{"compound": "beta-silicon nitride", "system": "vanadium atom occupying a Si lattice site, q = -1, S = 2/2, without phonon–carrier scattering, orientational average", "method": "r2SCAN + T-matrix and Boltzmann transport", "remark": "this method missed its lab check on dopants that give free carriers; the defect's scattering is probably a little low; leaves out scattering by the defect's spin or reorientation; this method makes the pure crystal's conductivity far too high", "lattice thermal conductivity at 300 K for a defect concentration of 1 × 10¹⁷ cm⁻³ [W/mK]": 204, "phonon thermal conductivity at 300 K and a defect density of 1 × 10¹⁸ cm⁻³ [W/mK]": 199, "κ_lat(300 K) at a defect concentration of 1×10¹⁹ cm⁻³ [W/mK]": 163, "lattice thermal conductivity at 300 K for a defect concentration of 1 × 10²⁰ cm⁻³ [W/mK]": 84.3, "κL at 300 K with 1 × 10²¹ defects/cm³ [W/mK]": 33.1}
{"compound": "gaseous MnO", "system": "name: manganese monoxide", "method": "CCSD(T)//ωB97X-D3(BJ)", "remark": "not checked against measurements", "adiabatic ionization potential [eV]": 8.66}
{"compound": "hafnium nitride (HfN)", "space_group": "Fm-3m", "system": "Si dissolved, element-rich limits at μi = μi(pure element) or where a vacancy formation energy reaches zero, other compounds neglected", "method": "optB86b-vdW on r2SCAN geometries", "remark": "the same calculation in r2SCAN missed its lab check", "Hf-rich equilibrium activation enthalpy of diffusion via V_Hf, with its most stable site as the zero of energy [eV]": 7.45, "equilibrium Ea for N-vacancy-assisted diffusion from the ground-state site, Hf-rich [eV]": 3.32, "equilibrium Ea for Hf-vacancy-assisted diffusion from the ground-state site, N-rich [eV]": 3.92, "N-rich equilibrium activation enthalpy of diffusion via V_N, with its most stable site as the zero of energy [eV]": 6.43}
{"compound": "hydroxyl-covered (0001) face of alpha-Al2O3 bearing 15.3 bridged OH groups per square nanometre", "system": "C atom (in C12H27HfO3; bonded to O and 3 C; one of 3 alike) of the adsorbed product of the step O-H* + Hf(OtBu)4 → O-Hf(OtBu)3* + tBuOH, adsorbate coverage of 0.73 per nm²", "method": "r2SCAN+rVV10", "remark": "the product may have lower forms", "d_C-O [angstrom]": 1.42, "d_min(C–C) [angstrom]": 1.52, "longest C-C bond distance [angstrom]": 1.53, "vertical distance above the highest heavy atom of the adsorbate-free surface [angstrom]": 3.4}